[r²SCAN] Cu₄Zn [C2/m, monoclinic]: optical absorption per unit volume of a small spherical particle in water between 400 and 700 nm = 30 μm²/μm³, optical absorption per unit volume of a small spherical particle in water between 700 and 1350 nm = 0.61 μm²/μm³